First-principles data

r²SCAN+rVV10 run on regular Sn-Al bond with added 2 H near the interface of amorphous Al2O3 on SnO(001), 0.7 Å into the SnO from interface 1 (remark: one site in one model; not checked against measurements) finished: energy required to remove 2 H as free atoms, with the charge staying at 0 = 3.44 eV